Simulation summary

a-InGaZnO4, O atom (bonded to 1 In, 1 Ga and 1 Zn; 3.73 Å from the defect) at an O vacancy (charge +2; the missing O was bonded to 1 Ga and 2 Zn; nearest metals Zn at 2.0 Å, Zn at 2.0 Å, Ga at 2.6 Å, Ga at 2.9 Å and In at 3.7 Å)
functional: LAK on r2SCAN geometries
remark: such values missed their lab check; a learned potential made the glass; includes a lasting rearrangement of the glass
oxygen-17 quadrupolar coupling C_Q: 4.75 MHz

amorphous In-Ga-O with In:Ga = 3:1, O atom (bonded to 4 In at 2.09 to 2.25 Å), pristine, quenched model 4
functional: LAK on r2SCAN geometries
remark: such values missed their lab check; a learned potential made the glass
oxygen-17 quadrupolar coupling C_Q: -2.92 MHz